Simulation summary

Within PBE, HfTaRu2Sb2 [I-42d] is found to have a formation energy per atom of -0.42 eV/atom.
Within r2SCAN, NaBa3CoVO8 [P3m1] is found to have a formation energy per atom of -2.56 eV/atom.
Within r2SCAN+U, Fe2B2O5 [P-1] is found to have a formation energy per atom of -2.16 eV/atom.
CsCuWSe4 [P4/n] was studied in r2SCAN+rVV10, where its formation energy per atom equals -0.73 eV/atom.
Within r2SCAN, Sc2Au [Pnma] is found to have a formation energy per atom of -0.71 eV/atom.
Within HSE06+D3, LuBiO4 [I41/a] is found to have a formation energy per atom of -2.07 eV/atom.
palladium(II) metaarsenate [P-31m] was studied in HSE06+D3, where its formation energy per atom equals -1.06 eV/atom.
Within r2SCAN+U, Fe15Si8O32 [C2/m] is found to have a formation energy per atom of -2.20 eV/atom.
ordered TlBr0.5Cl0.5 [R-3m] was studied in r2SCAN+rVV10, where its formation energy per atom equals -1.05 eV/atom.
Within r2SCAN+rVV10, SbAsS3 [Pnn2] is found to have a formation energy per atom of -0.22 eV/atom.
Within r2SCAN+U, Cs4Mn3Br12 [Im-3m] is found to have a formation energy per atom of -1.50 eV/atom.
B3As [R3] was studied in r2SCAN, where its formation energy per atom equals -0.02 eV/atom.
Ni2TlGe2 [I4/mmm] was studied in r2SCAN+rVV10, where its formation energy per atom equals 0.07 eV/atom.
NaAgAl2S4 [Pc] was studied in r2SCAN, where its formation energy per atom equals -1.16 eV/atom.
Sr2NiH2O2 [I4/mmm] was studied in r2SCAN, where its formation energy per atom equals -1.71 eV/atom.
PaBO4 [I41/a] was studied in r2SCAN+rVV10, where its formation energy per atom equals -3.21 eV/atom.